{"compound": "underdense amorphous InGaZnO4 of density 5.24 g/cm³", "system": "Zn atom (bonded to 4 O; 3.02 Å from the defect) at an O vacancy (charge +2; the missing O was bonded to 2 Ga and 1 Zn; nearest metals Ga at 2.2 Å, Zn at 2.3 Å, Ga at 2.6 Å, Zn at 3.0 Å and Ga at 3.3 Å)", "method": "LAK on r2SCAN geometries", "remark": "such values missed their lab check; a learned potential made the glass; the structure isn't a minimum in HSE06; includes a lasting rearrangement of the glass", "⁶⁷Zn quadrupolar coupling constant C_Q [MHz]": 17.2}
{"compound": "a-In–Ga–Zn–O with cation ratio In:Ga:Zn = 1:1:2", "system": "Zn atom (neighbours O at 1.93, 1.94 and 1.99 Å; H at 1.72 and 1.90 Å; nearest metal Ga at 2.91 Å; 1.72 Å from the defect) at an O vacancy holding two H (charge 0; as two H on metals; the missing O was bonded to 2 In and 2 Zn; nearest metals Zn at 1.8 Å, In at 2.2 Å, In at 2.4 Å, Zn at 3.0 Å and Ga at 3.4 Å)", "method": "r2SCAN", "remark": "such values missed their lab check; a learned potential made the glass", "⁶⁷Zn quadrupolar coupling constant C_Q [MHz]": 15.0, "EFG tensor asymmetry": 0.48}
{"compound": "non-crystalline In-Zn oxide of metal composition In:Zn = 1:1", "system": "Zn atom (bonded to 4 O at 1.95 to 2.03 Å), defect-free, quenched sample 2", "method": "LAK on r2SCAN geometries", "remark": "such values missed their lab check; a learned potential made the glass", "⁶⁷Zn quadrupolar coupling constant C_Q [MHz]": 23.1}
{"compound": "a-In–Ga–Zn–O with cation ratio In:Ga:Zn = 3:1:2", "system": "Zn atom (bonded to 4 O; 3.92 Å from the defect) at an O vacancy (charge +2; the missing O was bonded to 3 In and 1 Zn; nearest metals Zn at 1.9 Å, In at 2.3 Å, In at 2.4 Å, In at 2.6 Å and In at 3.4 Å)", "method": "r2SCAN", "remark": "such values missed their lab check; a learned potential made the glass; includes a lasting rearrangement of the glass", "⁶⁷Zn quadrupolar coupling constant C_Q [MHz]": -30.3, "EFG tensor asymmetry": 0.81}
{"compound": "amorphous In-Ga-Zn oxide (In:Ga:Zn = 5:1:6)", "system": "Zn atom (bonded to 4 O; to 5 O without the defect; 2.10 Å from the defect) at an O vacancy (charge 0; the missing O was bonded to 2 In and 2 Zn; nearest metals Zn at 2.1 Å, In at 2.3 Å, Zn at 2.3 Å, In at 2.5 Å and Zn at 2.9 Å)", "method": "HSE06 on r2SCAN geometries", "remark": "such values missed their lab check; a learned potential made the glass; it may ionize in a larger cell", "⁶⁷Zn quadrupolar coupling constant C_Q [MHz]": 24.5}
{"compound": "a-In–Ga–Zn–O with cation ratio In:Ga:Zn = 1:3:2", "system": "Zn atom (bonded to 4 O; 3.89 Å from the defect) at an O vacancy holding one H (charge -1; as H on metal; the missing O was bonded to 1 In, 1 Ga and 1 Zn; nearest metals Zn at 1.5 Å, Ga at 1.6 Å, In at 2.4 Å, Ga at 3.1 Å and Zn at 3.3 Å)", "method": "r2SCAN", "remark": "such values missed their lab check; a learned potential made the glass; the structure isn't a minimum in HSE06; metals trap two of the electrons, and in HSE06 such forms are almost never as stable as charge +1", "⁶⁷Zn quadrupolar coupling constant C_Q [MHz]": 20.1, "EFG tensor asymmetry": 0.18}
{"compound": "non-crystalline Ga-Zn oxide of metal composition Ga:Zn = 1:2", "system": "Zn atom (bonded to 4 O at 1.89 to 2.16 Å), defect-free, quenched sample 1", "method": "r2SCAN with semicore states", "remark": "such values missed their lab check; a learned potential made the glass", "⁶⁷Zn quadrupolar coupling constant C_Q [MHz]": -18.0}
{"compound": "a-In–Ga–Zn–O with cation ratio In:Ga:Zn = 1:3:6", "system": "Zn atom (bonded to 5 O at 1.97 to 2.15 Å), defect-free, quenched sample 2", "method": "LAK on r2SCAN geometries", "remark": "such values missed their lab check; a learned potential made the glass", "⁶⁷Zn quadrupolar coupling constant C_Q [MHz]": 15.2}
{"compound": "non-crystalline In-Zn oxide of metal composition In:Zn = 1:5", "system": "Zn atom (bonded to 4 O at 1.92 to 2.11 Å), defect-free, quenched sample 1", "method": "LAK on r2SCAN geometries", "remark": "such values missed their lab check; a learned potential made the glass", "⁶⁷Zn quadrupolar coupling constant C_Q [MHz]": 30.4}
{"compound": "non-crystalline In-Zn oxide of metal composition In:Zn = 1:3", "system": "Zn atom (bonded to 4 O at 1.96 to 2.10 Å) (the lower in coupling of 2 such), defect-free, quenched sample 4", "method": "HSE06 on r2SCAN geometries", "remark": "such values missed their lab check; a learned potential made the glass", "⁶⁷Zn quadrupolar coupling constant C_Q [MHz]": 16.4}
{"compound": "non-crystalline Ga-Zn oxide of metal composition Ga:Zn = 1:1", "system": "Zn atom (with a share of the trapped electrons; neighbours O at 1.87, 1.91 and 2.28 Å; nearest metal Ga at 2.51 Å; 1.9 Å from the defect) at an O vacancy holding one H (charge -1; as H on metal; the missing O was bonded to 2 Ga and 2 Zn; nearest metals Ga at 1.5 Å, Ga at 1.6 Å, Zn at 1.9 Å, Zn at 2.4 Å and Zn at 2.9 Å)", "method": "HSE06 on r2SCAN geometries", "remark": "such values missed their lab check; a learned potential made the glass; metals trap two of the electrons, and in HSE06 such forms are almost never as stable as charge +1", "⁶⁷Zn quadrupolar coupling constant C_Q [MHz]": 34.4, "EFG tensor asymmetry": 0.44}